First-principles data

Calculations on rhombohedral La₂TeI₂ [R3̄m, #166] with r2SCAN+D3(BJ) yield a N(E) within ~0.2 eV of E_F of 0.456 states/eV per atom. Calculations on the (010) surface of PdNiSi [Amm2] (5.6 Å film) with PBEsol yield a N(E) within ~0.2 eV of E_F of 0.407 states/eV per atom. Calculations on an orthorhombic PdNiGe₂(100) slab [Pmn2₁, #31] (5.3 Å slab) with PBE yield a N(E) within ~0.2 eV of E_F of 0.443 states/eV per atom. Calculations on a rock-salt indium phosphide(001) slab [Fm3̄m, #225] (16.4 Å slab) with vdW-DF-cx yield a N(E) within ~0.2 eV of E_F of 0.580 states/eV per atom. With PBE, we obtain for a (100) slab of NiSi (nickel monosilicide) (roughly 8 angstroms thick) a N(E) within ~0.2 eV of E_F of 0.556 states/eV per atom. With LDA, we obtain for monoclinic PdNi [C2/m, #12] a N(E) within ~0.2 eV of E_F of 1.605 states/eV per atom, a ⟨v_F⟩ of 2.297 10⁵ m/s, a spin polarisation near the Fermi level of -76.10 % and a maximum local spin moment of 0.773 Bohr magnetons. With r2SCAN, we obtain for monoclinic PtNiGeSi [P2₁/m, #11] a N(E) within ~0.2 eV of E_F of 0.346 states/eV per atom. Calculations on an orthorhombic NbPt₂Al₃(110) slab [Pmc2₁, #26] (7.4 Å slab) with PBEsol yield a N(E) within ~0.2 eV of E_F of 0.528 states/eV per atom. Calculations on BeSiCTe [R3m] with LDA yield a N(E) within ~0.2 eV of E_F of 0.197 states/eV per atom and a ⟨v_F⟩ of 6.167 10⁵ m/s. With PBEsol, we obtain for an orthorhombic PtNiGe₂(010) slab [Pmc2₁, #26] (17.9 Å slab) a N(E) within ~0.2 eV of E_F of 0.437 states/eV per atom. Calculations on a monoclinic PdNi₅(001) slab [P2/m, #10] (6.1 Å slab) with vdW-DF-cx yield a N(E) within ~0.2 eV of E_F of 1.914 states/eV per atom, a spin polarisation near the Fermi level of -84.29 % and a maximum local spin moment of 0.742 Bohr magnetons. With r2SCAN, we obtain for a trigonal HfZr₂CN₂(101̄0) slab [P3̄m1, #164] (11.2 Å slab) a N(E) within ~0.2 eV of E_F of 0.282 states/eV per atom. With PBE, we obtain for trigonal In₂GaSb₃ [P3m1, #156] (remark: doubtful) a N(E) within ~0.2 eV of E_F of 0.022 states/eV per atom. Calculations on trigonal FeCo₂ [P3̄m1, #164] with LDA yield a N(E) within ~0.2 eV of E_F of 1.256 states/eV per atom, a ⟨v_F⟩ of 2.653 10⁵ m/s, a spin polarisation near the Fermi level of -44.06 % and a maximum local spin moment of 2.271 Bohr magnetons. Calculations on a tetragonal tungsten disilicide(001) slab (11.8 Å slab) with LDA yield a N(E) within ~0.2 eV of E_F of 0.532 states/eV per atom. With LDA, we obtain for a tetragonal LaMgSi(110) slab [I4₁md, #109] (4.6 Å slab) a N(E) within ~0.2 eV of E_F of 0.759 states/eV per atom. Calculations on a sheet of Bi2Te3-type In2Te3 [R-3m] (2 layers) with PBE+D3(BJ) yield a N(E) within ~0.2 eV of E_F of 0.356 states/eV per atom. Calculations on trigonal GaAlNAs [P3m1, #156] with PBE yield a N(E) within ~0.2 eV of E_F of 0.110 states/eV per atom. Calculations on a (001)-oriented surface of orthorhombic S (sulfur) [Cmmm, #65] (12.9 Å slab) with PBE yield a N(E) within ~0.2 eV of E_F of 0.469 states/eV per atom. Calculations on an orthorhombic ordered Hf₀.₅Ti₀.₅GeSi(110) slab [F222, #22] (4.4 Å slab) with PBEsol yield a N(E) within ~0.2 eV of E_F of 0.616 states/eV per atom. Calculations on the (100) surface of RuCoAl [I4mm] (5.7 Å film) with PBEsol (remark: doubtful) yield a N(E) within ~0.2 eV of E_F of 1.236 states/eV per atom. Calculations on a monoclinic CoAg₂Cu(010) slab [C2/m, #12] (6.7 Å slab) with PW91 yield a N(E) within ~0.2 eV of E_F of 0.777 states/eV per atom, a spin polarisation near the Fermi level of -68.84 % and a maximum local spin moment of 1.849 Bohr magnetons. Calculations on α-tin [Fd3̄m, #227] with PBE (remark: doubtful) yield a N(E) within ~0.2 eV of E_F of 0.084 states/eV per atom. Calculations on the (11-20) surface of IrCo2 [P-3m1] (6.6 Å film) with r2SCAN yield a N(E) within ~0.2 eV of E_F of 0.970 states/eV per atom, a spin polarisation near the Fermi level of -48.48 % and a maximum local spin moment of 2.107 Bohr magnetons. Calculations on an α-molybdenum disilicide(001) slab (7.8 Å slab) with vdW-DF-cx yield a N(E) within ~0.2 eV of E_F of 0.466 states/eV per atom. Calculations on a hcp manganese(0001) slab (12.0 Å slab) with r2SCAN (remark: doubtful) yield a N(E) within ~0.2 eV of E_F of 1.036 states/eV per atom. Calculations on an orthorhombic AlW₂(001) slab [Fmmm, #69] (6.5 Å slab) with PBE yield a N(E) within ~0.2 eV of E_F of 1.186 states/eV per atom. With PBEsol, we obtain for a hexagonal Li₂Pt(112̄0) slab [P6/mmm, #191] (10.4 Å slab) a N(E) within ~0.2 eV of E_F of 0.264 states/eV per atom. With PBEsol, we obtain for a rhombohedral ScNbC₂(112̄0) slab [R3̄m, #166] (7.9 Å slab) a N(E) within ~0.2 eV of E_F of 0.384 states/eV per atom. Calculations on an orthorhombic HfTiN(100) slab [Cmmm, #65] (3.5 Å slab) with PBEsol yield a N(E) within ~0.2 eV of E_F of 0.771 states/eV per atom. Calculations on a (100) film of WMo (about 8 Å thick, with Re for the outermost Mo) with PBE (remark: doubtful) yield a N(E) within ~0.2 eV of E_F of 1.144 states/eV per atom. With PBEsol, we obtain for a (100)-oriented surface of monoclinic HfTa₄C₅ (tetratantalum hafnium pentacarbide) [C2/m, #12] (4.6 Å slab) a N(E) within ~0.2 eV of E_F of 0.571 states/eV per atom.